First-principles data

Within r2SCAN+rVV10, Ba3P3I2 [Pnma] is found to have a mean Bader charge (Ba) of 1.41 e, a mean Bader charge (P) of -0.89 e and a mean Bader charge (I) of -0.78 e.
K7Au3O2 [I4/mmm] was studied in r2SCAN, where its hole mass (in the ab plane) equals 1.5 m_e.
Within r2SCAN, V2Si [Pnma] is found to have a states at the Fermi level per eV per atom of its element (V 3d) of 0.35 and a states at the Fermi level per eV per atom of its element (Si 3p) of 0.025.
Sr2TaIr4Ge3 [P-4m2] was studied in r2SCAN, where its volume equals 19.2 Å³ per atom.